1. Cu Σ5 (001) twist GB (fcc) with Ta, one solute atom per 0.64 nm²: RPBE (remark: the same calculation in r2SCAN missed its lab check) segregation energy at the most stable site, relative to a substitutional site in bulk Cu (negative = favorable segregation) -0.35 eV